Simulation summary

[r2SCAN] InCuAgY(110) surface (F-43m), d_slab = 7.1 Å: D(E) averaged from about 0.2 eV below to about 0.2 eV above EF = 0.642 states/eV per atom
[r2SCAN+SOC] Nb4W3Mo2 (P-3m1), (10-10) surface, 3.9 Å film: D(E) averaged from about 0.2 eV below to about 0.2 eV above EF = 0.967 states/eV per atom
[r2SCAN+SOC] TiHf4C2N3(010) surface (Immm), d_slab = 9.0 Å: D(E) averaged from about 0.2 eV below to about 0.2 eV above EF = 0.234 states/eV per atom
[PBEsol] Pd4Cu5 (Immm), (001) surface, 10.6 Å film: D(E) averaged from about 0.2 eV below to about 0.2 eV above EF = 0.587 states/eV per atom
[optB88-vdW] YZnSn2 (P4/nmm), (100) surface, 6.5 Å film: D(E) averaged from about 0.2 eV below to about 0.2 eV above EF = 0.720 states/eV per atom
[mBEEF] InPdPtZr (F-43m): D(E) averaged from about 0.2 eV below to about 0.2 eV above EF = 0.594 states/eV per atom, mean Fermi velocity ⟨vF⟩ = 4.822 10⁵ m/s
[r2SCAN] Mg5Sc3 (I4/mmm), (100) surface, 12.6 Å film: D(E) averaged from about 0.2 eV below to about 0.2 eV above EF = 1.019 states/eV per atom
[optB86b-vdW] MgSc2Ir, (110) film, about 9 Å thick (on the ordered crystal's own axes), with Ru for the outermost Ir (remark: doubtful): D(E) averaged from about 0.2 eV below to about 0.2 eV above EF = 0.882 states/eV per atom